Simulation summary

compound; theory; remark; result
Nb4AlC3 (0001) on a BaH2 (100) substrate; r²SCAN+rVV10; this method failed a lab check: work of separation; work of separation per unit area 1.78 J m⁻²
P63/mmc MoS2(0001) on Pnma SrCaGe(001); r²SCAN+rVV10; -; "work of separation per unit area 0.77 J m⁻²; closest atomic contact across the interface 2.86 Å; interface dipole potential 2.09 eV"
Fm-3m K2SiF6(110) on Pbam Bi2Al4O9(010); r²SCAN+rVV10; -; "work of separation per unit area 0.43 J m⁻²; closest atomic contact across the interface 2.55 Å; interface dipole potential 0.12 eV"
BeSe (100) on a MgGeP2 (001) substrate; r²SCAN+rVV10; -; "work of separation per unit area 1.48 J m⁻²; closest atomic contact across the interface 2.09 Å; interface dipole potential 1.09 eV"
Ag (001)/AlN (11−20) (wurtzite type) interface; r²SCAN+rVV10; this method failed its lab check; "interface separation energy 1.24 J m⁻²; min(W_sep, 2γ_metal) 1.24 J m⁻²; equilibrium contact angle 93 deg"
TiAl3 (001) on a TiAlN2 (001) [rock salt (100)] substrate; r²SCAN+rVV10; -; "work of separation per unit area 2.82 J m⁻²; closest atomic contact across the interface 2.24 Å; work function of TiAl3 minus that of TiAlN2 2.64 eV"
Au (100) on a CaZrO3 (010) substrate; r²SCAN+rVV10; this method failed a lab check: work of separation; work of separation per unit area 1.09 J m⁻²
BaHCl (001) on an In2O3 (100) substrate; r²SCAN+rVV10; -; "work of separation per unit area 0.72 J m⁻²; closest atomic contact across the interface 2.45 Å; interface dipole potential -0.82 eV"
ScSe (100) on a CdCN2 (01-12) substrate; r²SCAN+rVV10; this method failed a lab check: work of separation; work of separation per unit area 0.96 J m⁻²
Zr (0001) on an As2O5 (101) substrate; r²SCAN+rVV10; this method failed a lab check: work of separation; work of separation per unit area 7.00 J m⁻²
WN (0001) on a Po (100) substrate; r²SCAN+rVV10; -; "work of separation per unit area 2.59 J m⁻²; closest atomic contact across the interface 2.76 Å; work function of WN minus that of Po 0.81 eV"
I4/mmm Ca4P2O(101) on Fm-3m Mg2Sn(111); r²SCAN+rVV10; -; "work of separation per unit area 1.09 J m⁻²; closest atomic contact across the interface 2.38 Å; interface dipole potential -1.23 eV"
ZrRu (110) on a CsHgF3 (110) substrate; r²SCAN+rVV10; this method failed a lab check: work of separation; work of separation per unit area 3.25 J m⁻²
Al3Sc (111)/TaSi2 (10−11) (C40 type) interface; r²SCAN+rVV10; -; "interface separation energy 2.64 J m⁻²; min(W_sep, 2γ_metal) 2.64 J m⁻²; equilibrium contact angle 41 deg; vertical distance across the interface 1.75 Å"
TaN (10-10) [P-6m2] on a Ga2Te5 (121) substrate; r²SCAN+rVV10; this method failed a lab check: work of separation; work of separation per unit area 0.56 J m⁻²
BP (100) on a SrIn2O4 (001) substrate; r²SCAN+rVV10; -; "work of separation per unit area 2.09 J m⁻²; closest atomic contact across the interface 1.40 Å; interface dipole potential 1.73 eV"
Bi2MgO6 (110) on a Ba3MgNb2O9 (11-20) substrate; r²SCAN+rVV10; -; "work of separation per unit area 1.38 J m⁻²; closest atomic contact across the interface 2.07 Å; interface dipole potential 1.05 eV"
WC (10-10) on a HoNiSb (100) substrate; r²SCAN+rVV10; this method failed a lab check: work of separation; work of separation per unit area 3.03 J m⁻²
Pm-3m ScAl3(100) on F-43m ScPtSb(100); r²SCAN+rVV10; this method failed a lab check: work of separation; work of separation per unit area 2.42 J m⁻²
Sb(0001) on MoN(10−11) (δ-MoN structure); r²SCAN+rVV10; -; "interface separation energy 1.48 J m⁻²; min(W_sep, 2γ_metal) 0.60 J m⁻²; equilibrium contact angle 0 deg; vertical distance across the interface 2.28 Å"
BaSe (100) on a trigonal Si3N4 (10-10) substrate; r²SCAN+rVV10; -; "work of separation per unit area 1.58 J m⁻²; closest atomic contact across the interface 2.23 Å; interface dipole potential -0.94 eV"
Pm-3m SrHg(100) on Pbca ZnSb(100); r²SCAN+rVV10; this method failed a lab check: work of separation; work of separation per unit area 1.38 J m⁻²
TaS3 (10-1) on a hexagonal CdS (11-20) substrate; r²SCAN+rVV10; this method failed a lab check: work of separation; work of separation per unit area 0.29 J m⁻²
C2/c Bi2Se3O10(100) on Pnma BiF3(101); r²SCAN+rVV10; -; "work of separation per unit area 0.60 J m⁻²; closest atomic contact across the interface 2.29 Å; interface dipole potential -0.01 eV"